* MnFeP2S6, sheet: DFT (PBE) maximum local spin moment 4.058 Bohr magnetons
* GdMnInO₄ [I4mm]: DFT (PBEsol) volume 12.4 Å3/atom